substitutional indium (In_Al) near the interface in an amorphous Al₂O₃-on-In₃GaZn₂O₈ stack, both layers amorphous, 0.4 Å from interface 1 in a-In₃GaZn₂O₈, coordinated by 5 O / DFT-r2SCAN (remark: one site in one model; shallow levels aren't counted) / equilibrium charge state over the entire bandgap of amorphous In₃GaZn₂O₈: 0.00 e
interstitial-type Zn defect near the boundary of non-crystalline HfO₂ on non-crystalline In₃GaZn₂O₈, 2.9 Å into the amorphous HfO2 from interface 2, bonded to 5 O at charge +2 / DFT-r2SCAN (remark: one site in one model; shallow levels aren't counted) / equilibrium charge state over the entire bandgap of amorphous In₃GaZn₂O₈: 2 e